Computed values

the gas-phase reaction SbMe2(iPr) → SbMe2 + iPr was studied in PBE0-D3(BJ), where its initial-state Sb-C bond length for the ligand that is lost equals 2.180 Å, its total Mayer-Wiberg bond order to the leaving ligand equals 0.90, its relaxed force constant of the dissociating bond equals 191 N/m, its net charge on the dissociating ligand in the undissociated reactant from Bader analysis equals -0.33 e and its electronic bond dissociation energy without fragment relaxation equals 257 kJ mol⁻¹.
the gas-phase reaction SbH2Et → SbH2 + Et was studied in PBE0-D3(BJ), where its initial-state Sb-C bond length for the ligand that is lost equals 2.169 Å, its total Mayer-Wiberg bond order to the leaving ligand equals 0.96, its relaxed force constant of the dissociating bond equals 195 N/m, its net charge on the dissociating ligand in the undissociated reactant from Bader analysis equals -0.30 e and its electronic bond dissociation energy without fragment relaxation equals 266 kJ mol⁻¹.